WMo2NiB3 (#63); r²SCAN; number of electrons in occupied 5d states per W atom: 4.8; band center ε_5d − EF of occupied W states: -4.10 eV; number of electrons in occupied 4d states per Mo atom: 5.2; band center ε_4d − EF of occupied Mo states: -3.67 eV; number of electrons in occupied 3d states per Ni atom: 8.7; band center ε_3d − EF of occupied Ni states: -2.97 eV
BaAgZnGe2 (I-4m2); r²SCAN; number of electrons in occupied 5p states per Ba atom: 6.0; band center ε_5p − EF of occupied Ba states: -13.45 eV; number of electrons in occupied 4d states per Ag atom: 9.8; band center ε_4d − EF of occupied Ag states: -5.06 eV; number of electrons in occupied 3d states per Zn atom: 10; band center ε_3d − EF of occupied Zn states: -7.45 eV
CsSrVF6 (#74); r2SCAN+U; number of electrons in occupied 5p states per Cs atom: 6.0; Cs 5p-band center vs. VBM (occupied states): -7.07 eV; number of electrons in occupied 3d states per V atom: 2.9; V 3d-band center vs. VBM (occupied states): -2.22 eV; number of electrons in occupied 2p states per F atom: 5.7; F 2p-band center vs. VBM (occupied states): -4.31 eV
Zr2Mn3Al (#194); r²SCAN; number of electrons in occupied 4d states per Zr atom: 3.2; band center ε_4d − EF of occupied Zr states: -1.58 eV; number of electrons in occupied 3d states per Mn atom: 5.6; band center ε_3d − EF of occupied Mn states: -2.82 eV; number of electrons in occupied 3p states per Al atom: 2.7; band center ε_3p − EF of occupied Al states: -2.64 eV
SrPb2(BO3)2 (#147); r2SCAN+rVV10; number of electrons in occupied 6s states per Pb atom: 1.7; Pb 6s-band center vs. VBM (occupied states): -5.50 eV; number of electrons in occupied 6p states per Pb atom: 1.1; Pb 6p-band center vs. VBM (occupied states): -2.59 eV; number of electrons in occupied 2p states per B atom: 1.0; B 2p-band center vs. VBM (occupied states): -4.07 eV
NbCo (#63); r²SCAN; number of electrons in occupied 4d states per Nb atom: 4.3; band center ε_4d − EF of occupied Nb states: -2.77 eV; number of electrons in occupied 3d states per Co atom: 7.8; band center ε_3d − EF of occupied Co states: -2.52 eV
Cs2Ag2SnS4 (P42/mcm); r2SCAN+rVV10; number of electrons in occupied 5p states per Cs atom: 6.0; Cs 5p-band center vs. VBM (occupied states): -8.40 eV; number of electrons in occupied 4d states per Ag atom: 9.8; Ag 4d-band center vs. VBM (occupied states): -3.04 eV; number of electrons in occupied 5s states per Sn atom: 1.2; Sn 5s-band center vs. VBM (occupied states): -8.74 eV
Pd8CuAg2 (#12); r²SCAN; number of electrons in occupied 4d states per Pd atom: 9.3; band center ε_4d − EF of occupied Pd states: -2.34 eV; number of electrons in occupied 3d states per Cu atom: 9.8; band center ε_3d − EF of occupied Cu states: -1.86 eV; number of electrons in occupied 4d states per Ag atom: 9.8; band center ε_4d − EF of occupied Ag states: -4.25 eV
Y3Fe2Ga9 (Immm); r²SCAN; number of electrons in occupied 4p states per Ga atom: 2.3; band center ε_4p − EF of occupied Ga states: -3.60 eV
CaPdGa3 (#107); r²SCAN; number of electrons in occupied 4d states per Pd atom: 9.3; band center ε_4d − EF of occupied Pd states: -3.51 eV; number of electrons in occupied 4s states per Ga atom: 1.2; band center ε_4s − EF of occupied Ga states: -6.37 eV; number of electrons in occupied 4p states per Ga atom: 2.3; band center ε_4p − EF of occupied Ga states: -3.16 eV
UPuN2 (R-3m); r²SCAN; number of electrons in occupied 5f states per Pu atom: 5.2; band center ε_5f − EF of occupied Pu states: -1.08 eV; number of electrons in occupied 2p states per N atom: 3.7; band center ε_2p − EF of occupied N states: -3.58 eV
Ni3CrSe4 (#215); r²SCAN; number of electrons in occupied 3d states per Ni atom: 8.8; band center ε_3d − EF of occupied Ni states: -1.92 eV; number of electrons in occupied 3d states per Cr atom: 5.2; band center ε_3d − EF of occupied Cr states: -2.44 eV; number of electrons in occupied 4p states per Se atom: 4.5; band center ε_4p − EF of occupied Se states: -4.14 eV
Ca2Co2Ga3 (C2/m); r²SCAN; number of electrons in occupied 3d states per Co atom: 8.0; band center ε_3d − EF of occupied Co states: -1.69 eV; number of electrons in occupied 4s states per Ga atom: 1.3; band center ε_4s − EF of occupied Ga states: -6.52 eV; number of electrons in occupied 4p states per Ga atom: 2.6; band center ε_4p − EF of occupied Ga states: -2.82 eV
Hf3NiAu2Zn3 (#189); r²SCAN; number of electrons in occupied 3d states per Zn atom: 9.9; band center ε_3d − EF of occupied Zn states: -7.27 eV
SrPdSbO6 (#149); r²SCAN; number of electrons in occupied 4d states per Pd atom: 7.7; band center ε_4d − EF of occupied Pd states: -4.06 eV; number of electrons in occupied 5s states per Sb atom: 0.7; band center ε_5s − EF of occupied Sb states: -7.50 eV; number of electrons in occupied 5p states per Sb atom: 1.0; band center ε_5p − EF of occupied Sb states: -4.35 eV
FePt2 (#189); r²SCAN; number of electrons in occupied 3d states per Fe atom: 6.5; band center ε_3d − EF of occupied Fe states: -3.60 eV; number of electrons in occupied 5d states per Pt atom: 9.0; band center ε_5d − EF of occupied Pt states: -3.50 eV
SrYAu2Ga4 (#38); r²SCAN; number of electrons in occupied 4d states per Y atom: 2.1; band center ε_4d − EF of occupied Y states: -2.71 eV; number of electrons in occupied 5d states per Au atom: 9.5; band center ε_5d − EF of occupied Au states: -5.26 eV; number of electrons in occupied 4s states per Ga atom: 1.2; band center ε_4s − EF of occupied Ga states: -6.62 eV
KMgInP2 (#12); r2SCAN+rVV10; number of electrons in occupied 3p states per K atom: 6.0; K 3p-band center vs. VBM (occupied states): -14.01 eV; number of electrons in occupied 5s states per In atom: 1.1; In 5s-band center vs. VBM (occupied states): -5.88 eV; number of electrons in occupied 5p states per In atom: 1.8; number of electrons in occupied 3p states per P atom: 4.4
TlNp2F8 (C2/m); r2SCAN+U; number of electrons in occupied 5f states per Np atom: 3.8; band center ε_5f − EF of occupied Np states: -1.40 eV; number of electrons in occupied 2p states per F atom: 5.5; band center ε_2p − EF of occupied F states: -5.46 eV
K2AgAuH6 (I4/mmm); r²SCAN; number of electrons in occupied 3p states per K atom: 6.0; K 3p-band center vs. VBM (occupied states): -14.06 eV; number of electrons in occupied 4d states per Ag atom: 9.8; Ag 4d-band center vs. VBM (occupied states): -3.96 eV; number of electrons in occupied 5d states per Au atom: 9.5; Au 5d-band center vs. VBM (occupied states): -5.02 eV
LaIrPdSb2 (P4/nmm); r²SCAN; number of electrons in occupied 5d states per La atom: 2.1; band center ε_5d − EF of occupied La states: -2.49 eV; number of electrons in occupied 4f states per La atom: 0.2; band center ε_4f − EF of occupied La states: -1.68 eV; number of electrons in occupied 5d states per Ir atom: 8.2; band center ε_5d − EF of occupied Ir states: -3.12 eV
Ga3Sn5 (#123); r²SCAN; number of electrons in occupied 4s states per Ga atom: 1.5; band center ε_4s − EF of occupied Ga states: -5.04 eV; number of electrons in occupied 4p states per Ga atom: 1.7; band center ε_4p − EF of occupied Ga states: -4.01 eV; number of electrons in occupied 5s states per Sn atom: 1.6; band center ε_5s − EF of occupied Sn states: -6.51 eV
Ti3AuAl2 (#65); r²SCAN; number of electrons in occupied 3d states per Ti atom: 2.9; band center ε_3d − EF of occupied Ti states: -1.66 eV; number of electrons in occupied 5d states per Au atom: 9.5; band center ε_5d − EF of occupied Au states: -5.55 eV; number of electrons in occupied 3p states per Al atom: 2.6; band center ε_3p − EF of occupied Al states: -3.09 eV
Er3Pd20P6 (#225); r²SCAN; number of electrons in occupied 5d states per Er atom: 1.9; band center ε_5d − EF of occupied Er states: -3.30 eV; number of electrons in occupied 4d states per Pd atom: 9.2; band center ε_4d − EF of occupied Pd states: -3.54 eV; number of electrons in occupied 3p states per P atom: 3.5; band center ε_3p − EF of occupied P states: -5.59 eV
NiPdSn (#11); r²SCAN; number of electrons in occupied 3d states per Ni atom: 8.9; band center ε_3d − EF of occupied Ni states: -1.69 eV; number of electrons in occupied 4d states per Pd atom: 9.4; band center ε_4d − EF of occupied Pd states: -3.31 eV; number of electrons in occupied 5s states per Sn atom: 1.4; band center ε_5s − EF of occupied Sn states: -8.12 eV
BaAuSn2 (#63); r²SCAN; number of electrons in occupied 5p states per Sn atom: 3.1; band center ε_5p − EF of occupied Sn states: -2.62 eV
C7H4N2O2 (#19); r2SCAN+rVV10; number of electrons in occupied 2p states per C atom: 2.7; C 2p-band center vs. VBM (occupied states): -3.80 eV; number of electrons in occupied 1s states per H atom: 0.7; H 1s-band center vs. VBM (occupied states): -5.13 eV; number of electrons in occupied 2p states per O atom: 4.4; O 2p-band center vs. VBM (occupied states): -2.68 eV
Sr2Ru2GeN (#71); r²SCAN; number of electrons in occupied 4d states per Ru atom: 7.4; band center ε_4d − EF of occupied Ru states: -2.05 eV; number of electrons in occupied 4s states per Ge atom: 1.5; band center ε_4s − EF of occupied Ge states: -8.97 eV; number of electrons in occupied 4p states per Ge atom: 3.1; band center ε_4p − EF of occupied Ge states: -2.95 eV
ScZr4 (Imma); r²SCAN; number of electrons in occupied 3d states per Sc atom: 1.7; band center ε_3d − EF of occupied Sc states: -1.18 eV; number of electrons in occupied 4d states per Zr atom: 3.2; band center ε_4d − EF of occupied Zr states: -1.28 eV
Cs10O3I4 (I4/mmm); r2SCAN+rVV10; number of electrons in occupied 5p states per Cs atom: 6.0; Cs 5p-band center vs. VBM (occupied states): -9.53 eV; number of electrons in occupied 2p states per O atom: 5.5; O 2p-band center vs. VBM (occupied states): -0.62 eV; number of electrons in occupied 5p states per I atom: 5.7; I 5p-band center vs. VBM (occupied states): -3.85 eV
Ag3AuSe3 (#2); r²SCAN; number of electrons in occupied 4d states per Ag atom: 9.7; band center ε_4d − EF of occupied Ag states: -4.16 eV; number of electrons in occupied 5d states per Au atom: 9.5; band center ε_5d − EF of occupied Au states: -3.82 eV; number of electrons in occupied 4p states per Se atom: 4.6; band center ε_4p − EF of occupied Se states: -3.05 eV
Ba2TbNbO6 (I4/m); r²SCAN; number of electrons in occupied 5p states per Ba atom: 5.9; Ba 5p-band center vs. VBM (occupied states): -10.61 eV; number of electrons in occupied 5d states per Tb atom: 1.4; Tb 5d-band center vs. VBM (occupied states): -2.28 eV; number of electrons in occupied 4d states per Nb atom: 2.6; Nb 4d-band center vs. VBM (occupied states): -3.09 eV